BiNaK2 (P6_3/mmc, No. 194) was studied in HSE06, where its calculated E_g (direct) equals 0.407 eV. The (100) surface of CdCaBaAs2 (Cmc2_1, No. 36) (8.8 Å thick) was studied in HSE06, where its calculated E_g (direct) equals 1.211 eV. Within HSE06, SrGeN2 (I-42d, No. 122) is found to have a calculated E_g (direct) of 4.030 eV. Within HISS, GeSi5 (P2/c, No. 13) is found to have a calculated E_g (direct) of 1.358 eV. The (101) surface of AlGaSrSe4 (P4/nbm, No. 125) (9.6 Å thick) was studied in HSE12, where its calculated E_g (direct) equals 3.229 eV. The (001) surface of AlP (P42/mnm) (15.6 Å film) was studied in PBEsol, where its calculated E_g (direct) equals 1.787 eV. As measured, bulk AlP (F-43m) has a smallest direct gap of 3.6 eV (298 K, at zone centre). Within HSE06, the (010) surface of InBi2S4I (C2/m, No. 12) (7.9 Å thick) is found to have a calculated E_g (direct) of 3.080 eV. The (100) surface of CdMg2S2Se (Cmc2_1, No. 36) (12.3 Å thick) was studied in r2SCAN+D4, where its calculated E_g (direct) equals 3.119 eV. Within PBEsol, the (010) surface of CsPO2H2 (Pnma, No. 62) (9.9 Å thick) is found to have a calculated E_g (direct) of 4.616 eV. Within PBEsol, the (010) surface of ZnCd2SeTe2 (Cm, No. 8) (6.6 Å thick) is found to have a calculated E_g (direct) of 1.593 eV. Within HSE06, the (001) surface of ZnCsBr3 (C2/m, No. 12) (11.6 Å thick) is found to have a calculated E_g (direct) of 5.283 eV. Within HSE06, the (100) surface of ordered In0.5Al0.5Sb (P-4m2, No. 115) (20.2 Å thick) is found to have a calculated E_g (direct) of 1.348 eV. PbO2 (C2/m, No. 12) was studied in HSE06, where its calculated E_g (direct) equals 0.840 eV. ordered Ga0.5Al0.5Cl2 (P2_1/c, No. 14) was studied in HSE12, where its calculated E_g (direct) equals 5.698 eV. The (11-20) surface of CsScS2 (P63/mmc) (5.7 Å film) was studied in r2SCAN, where its calculated E_g (direct) equals 1.799 eV. The (010) surface of ordered Sc0.2In0.8N (Cm, No. 8) (5.3 Å thick) was studied in r2SCAN+D3(BJ)-ATM, where its calculated E_g (direct) equals 0.779 eV.